Computed values

With EDIP (force field), we obtain for 2H-SiC in P63mc (started as wurtzite) a total energy with respect to the R3m structure of 0.00 meV per atom.